When a Ga atom (bonded to 4 O; 3.39 Å from the defect) at an O vacancy holding two H (charge 0; as two H on metals; the missing O was bonded to 1 Ga and 2 Zn; nearest metals Ga at 1.8 Å, Zn at 2.0 Å, Zn at 2.8 Å, In at 2.9 Å and Ga at 3.7 Å) in a-InGaZnO4 at a low density of 4.75 g/cm³ is calculated with HSE06 on r2SCAN geometries (remark: such values missed their lab check; a learned potential made the glass), the quadrupole coupling C_Q of ⁷¹Ga is 23.1 MHz.